Computed values

[r2SCAN] orthorhombic KPtGe2 (Cmcm, No. 63): incompressibility = 44 GPa